Simulation summary

PBEsol predicts that Ga2MnSe4 [I-4] has a strong optical absorption onset E_onset at 10 μm⁻¹ of 2.231 eV, an optical reflectance for 589 nm light of 32.83 %, a RI at 589 nm of 3.665, an optical constant k at λ = 589 nm of 0.252, a RI at 193 nm of 1.863 and an optical constant k at λ = 193 nm of 1.998.

HSE06 predicts that Sn2SrBa2O7 [I4/mmm] (pressure: 5 GPa) has a m_e* of 0.36 m0.